Simulation summary

We ran PBEsol on rescaled r²SCAN geometries on a freestanding 1.17 nm (110) film of cubic tantalum metal [Im-3m, no. 229] (5 layers of atoms, upper face decorated with ordered chlorine adatoms (6.5 nm⁻²), J ∥ [1-1-1], T = 300 K) (remark: not checked against measurements) and found that its Sharvin conductance per unit width with E_F shifted by -0.2 eV is 17.6 G₀/nm, its Sharvin conductance per unit width with E_F shifted by -0.1 eV is 17.2 G₀/nm, its Sharvin conductance per unit width with E_F shifted by +0.1 eV is 16.0 G₀/nm and its Sharvin conductance per unit width with E_F shifted by +0.2 eV is 15.4 G₀/nm.
When the Tc–I pair (neutral atoms, isolated) (pair energy minus the sum of the isolated-atom energies, lowest state found) is calculated with scalar-relativistic PBE0 (remark: not checked against measurements), the potential energy of interaction with the atoms 2.4 Å apart is -2.764 eV.
We ran r²SCAN on an O vacancy near the interface of amorphous HfO2 on amorphous In3GaZn2O8 (2.0 Å into the amorphous In3GaZn2O8 from interface 2, total charge +1, reaction: H in the O vacancy → the vacancy + H on a nearby anion) (remark: one path at one site in one model; may include a change elsewhere in the stack; an end point may not be fully relaxed; only H's modes are counted; not checked against measurements) and found that its ZPE correction to the forward barrier (H) is -0.061 eV, its ZPE correction to E_a,fwd with D in place of H is -0.043 eV, its zero-point contribution to the barrier of the back reaction with hydrogen is -0.184 eV, its zero-point vibrational energy correction to the reverse activation barrier, deuterium isotope is -0.130 eV, its zero-point vibrational energy (ZPVE) correction to the energy of reaction, with H is 0.123 eV and its ZPE correction to the reaction energy (D) is 0.087 eV.
When antisite O on the N sublattice (ON) in orthorhombic disilicon dinitride oxide [Cmc2_1, no. 36] (charge -1, atom: Si with 2 O at 1.70 to 1.71 Å, 2 N at 1.83 to 1.85 Å and 1 Si at 2.49 Å, 1.4 Å from the defect) is calculated with PBEsol ΔSCF on r²SCAN geometries (remark: such values missed their lab check; the frozen core may make Si's shifts 10 to 20% too large), the Si 2p binding energy shift with respect to the pristine bulk is -1.12 eV.
We ran RPBE ΔSCF on r²SCAN+rVV10 geometries on a C atom (in C4F5; bonded to F and C, and to O of the surface) of reacted hexafluorobutadiene (split into F (on Ru) and C4F5 (on O and Ru)) on Ru(0001) with one hcp-bound O atom per four top-layer Ru atoms (2×2 periodicity) (at a coverage of 0.99/nm²) (remark: its lab check passed, but had no case like this; other products may be lower) and found that its C 1s core-level binding energy relative to E_F (calibrated against one experimental peak) is 287.51 eV.
We ran scalar-relativistic MP2 on the Cd–Sb pair (neutral atoms, isolated) (pair energy minus the sum of the isolated-atom energies, lowest state found) (remark: not checked against measurements) and found that its potential energy of interaction with the atoms 1.5 Å apart is 31.95 eV, its potential energy of interaction with the atoms 1.6 Å apart is 20.96 eV, its potential energy of interaction with the atoms 1.8 Å apart is 9.022 eV, its potential energy of interaction with the atoms 2 Å apart is 3.836 eV, its potential energy of interaction with the atoms 2.2 Å apart is 1.704 eV and its potential energy of interaction with the atoms 2.4 Å apart is 0.837 eV.
We ran GGA-PBEsol on P substituting for O (PO) in rhombohedral indium gallium zinc oxide [R3m, no. 160] (ordered structural model, O site with 3 Ga and 1 Zn nearest neighbors, q = +1, P displaced from the site after relaxation) (remark: its small supercell probably lowers the symmetry) and found that its minimum principal value of the onsite force-constant tensor Φ_ii of the phosphorus atom is 14.5 eV/Å², its intermediate principal on-site spring constant k_mid of phosphorus is 26.1 eV/Å² and its on-site IFC of P (stiffest axis) is 27.2 eV/Å².
We ran ωB97M-V//ωB97X-D3(BJ) on the reactant complex of the gas-phase protolysis WH2Cp2 + HI → WHCp2I + H2 (calculated as a singlet) (remark: not checked against measurements) and found that its enthalpy minus the summed enthalpies of the isolated reactants, all at 298 K is -28.4 kJ mol⁻¹.
When the Σ15 (5-12)[11-2] symmetric tilt grain boundary in fcc Cu is calculated with r²SCAN (remark: this method missed its lab check), the GB energy is 0.945 J/m2 and the V_exc per unit area is 0.31 Å.
We ran r²SCAN+rVV10 on AlN, layered hexagonal, buckling suppressed by constraint, B dopant on 8.33% of cation sites (film constrained in plane to the (0001) net of the wurtzite phase, equibiaxial strain +2%, alloy modeled by one Al44B4N48 SQS) and found that its average volume per cation is 18.71 Å^3, its lattice constant ratio (c/a) is 1.419 and its mean in-plane stress (tensile positive) is -13.4 GPa.
We ran LAK on r²SCAN geometries on an O atom (bonded to 2 In and 2 Zn at 1.92 to 2.59 Å) in a-InZnO (In:Zn = 1:2) (defect-free quenched configuration #2) (remark: such values missed their lab check; a learned potential made the glass) and found that its oxygen-17 quadrupolar coupling C_Q is 1.85 MHz.
When the electron-induced dipolar dissociation of gaseous CHFBr into H⁻ and CFBr⁺ is calculated with B2GP-PLYP-D3(BJ)//ωB97X-D3(BJ) (remark: not checked against measurements), the thermochemical threshold at 0 K is 12.49 eV.
When tetrakis(ethylmethylamido)hafnium adsorbed on a full inhibitor layer of butanal (bound by butanal → C4H8O*; 0.9 per nm²) on amorphous Si3N4 surface with 4.3 NH2 nm⁻² and 4.3 NH nm⁻² (1.16 nm² periodic slab, gas held at 10 Pa) is calculated with transition-state theory on HSE06-D3(BJ)//r²SCAN+rVV10 (remark: not checked against measurements; crowded by its periodic images; one patch of a glass that a learned potential made; the slab has a lower form; with estimated vibrations), the log10 of the equilibrium fractional coverage by the intact molecule at 250 °C, ignoring reactions is -3.8.
When an O atom (bonded to 4 Zn; 3.33 Å from the defect) at interstitial H (charge +1; as a hydroxyl; nearest metals Zn at 2.4 Å, Zn at 2.5 Å, Zn at 2.5 Å, Zn at 2.6 Å and Ga at 2.8 Å) in amorphous indium gallium zinc oxide with an atomic ratio of In:Ga:Zn = 1:3:6 is calculated with HSE06 on r²SCAN geometries (remark: such values missed their lab check; a learned potential made the glass), the oxygen-17 quadrupolar coupling C_Q is 1.74 MHz.
We ran r²SCAN molecular dynamics on one impact of a neutral 15 eV Ar atom on clean monoclinic HfO2(-111) surface (incident along the normal, aimed at a point 0.1 Å from the middle of the widest gap between the top atoms, on a line that passes 0.30 Å from O 2.0 Å below the top and 1.78 Å from Hf 1.5 Å below the top, slab at 0 K) (remark: not checked against measurements; one trajectory, not a mean) and found that its kinetic energy of the reflected argon atom is 7.45 eV, its kinetic energy of reflected argon normalised to its impact energy (E/E_0) is 49.6 %, its outgoing angle of the reflected argon atom with respect to the surface normal is 5 ° and its deflection angle of the reflected Ar from its incoming direction is 175 °.
We ran r²SCAN+rVV10 on the etch step (*O)3SiF + HCl(g) → (*O)2SiClF + *OH (HCl breaking the Si-O back bond) on amorphous SiO2 with 1.4 free OH per nm² (at the Si that starts bonded to F at 1.58, O at 1.63, O at 1.63 and O at 1.65 Å, whose 1.65 Å bond breaks, 1.45 nm² cell) (remark: one patch of a glass that a learned potential made; one site of one small amorphous model; other bonds change too; the surface is metastable, as it has a lower form; charges from the smooth valence density) and found that its partial charge (Bader) on the reacting silicon at the transition state is 3.18 e, its partial charge (Bader) on the reacting oxygen at the transition state is -1.53 e, its partial charge (Bader) on the reacting chlorine at the transition state is -0.67 e and its partial charge (Bader) on the reacting hydrogen at the transition state is 0.64 e.
We ran ωB97M(2)//PBE0-D3(BJ) on the gas-phase reaction Cu(hfac)(OH2) → Cu(hfac) + H2O (hfac: hexafluoroacetylacetonato) (remark: this method missed its lab check) and found that its bond dissociation enthalpy at 298 K is 88.9 kJ mol⁻¹.
When charge-compensated Al/Ti co-doped polar orthorhombic ZrO2 (Pca2_1) with Al on 12.5% and Ti on 6.25% of cation sites and vacancies on 3.12% of O sites (0 GPa, one Zr26Al4Ti2O62 quasirandom supercell, lowest of the unconstrained ferroelectric switching paths found, 32 formula units) is calculated with HSE06 on r²SCAN+rVV10 geometries (remark: not checked against measurements), the ferroelectric switching energy barrier is 10.4 meV per formula unit.
When the reaction Zn (adatom) + Ga (top layer) → Zn (top layer) + Ga (adatom) (an adatom's exchange into the top layer) on clean GaP (110) (1.25 nm² supercell) is calculated with transition-state theory on HSE06-D3(BJ)//r²SCAN+rVV10 (remark: not checked against measurements), the log₁₀ of the first-order rate constant for barrier crossing at 400 °C, in s⁻¹ is 2.5, the log₁₀ of the first-order rate constant for barrier crossing at 550 °C, in s⁻¹ is 4.4 and the log₁₀ of the first-order rate constant for barrier crossing at 700 °C, in s⁻¹ is 5.7.
When interstitial fluorine in amorphous indium gallium zinc oxide (In:Ga:Zn = 2:1:1) (net charge -1, twofold-coordinated fluoride, F–In distances 2.14 and 2.22 Å) is calculated with r²SCAN (remark: a learned potential made the glass), the harmonic wavenumber of the highest localised defect vibration (host immobilised) is 343 1/cm and the net atomic charge of that F from Bader analysis is -0.78 e.
When an isolated pair of neutral Si and Bi atoms (lowest electronic state found, head-on collision, by centre-of-mass energy) is calculated with scalar-relativistic CCSD(T) (remark: not checked against measurements; lacks spin-orbit coupling, which matters here), the r_min at 1 eV is 1.883 Å, the r_min at 3 eV is 1.798 Å, the r_min at 10 eV is 1.619 Å, the r_min at 30 eV is 1.382 Å and the r_min at 100 eV is 1.088 Å.
We ran r²SCAN+rVV10 on the reaction O-H* + Hf(NMe2)4 → O-Hf(NMe2)3* + HNMe2 (Hf(NMe2)4 = tetrakis(dimethylamido)hafnium) on hydroxylated monoclinic ZrO2(-111) with 4.5 bridging OH nm⁻² (surface cell area 1.33 nm²) and found that its d_TS(H–N) of the bond formed in the reaction is 1.43 Å, its d_TS(Hf–O) of the bond formed in the reaction is 2.25 Å, its O–H separation at the saddle point for the bond that breaks is 1.11 Å, its Hf–N separation at the saddle point for the bond that breaks is 2.26 Å, its minimum possible magnitude of the transition state's imaginary frequency is 560 1/cm and its ΔZPE‡ relative to the separated reactants is 0.12 eV.
We ran r²SCAN-D4//ωB97X-D3(BJ) on the gas-phase dissociative ionization e⁻ + CHF2CHF → CHF2CH + F⁺ + 2 e⁻ (parent molecule: 1,2,2-trifluoroethyl radical) (remark: not checked against measurements) and found that its thermochemical threshold at 0 K is 22.64 eV.
We ran r²SCAN + one-dimensional multiphonon theory with HSE06 coupling on a vacancy of Ga next to a vacancy of N in wurtzite GaN [P63mc] (net spin 1 μB at charge +1 and 0 μB at charge 0) (remark: other routes probably dominate; depends on where the coupling is taken; such values missed their lab check badly, and real capture can be far faster) and found that its σ_n (direct multiphonon, 300 K, q = +1) is 2.9e-20 cm².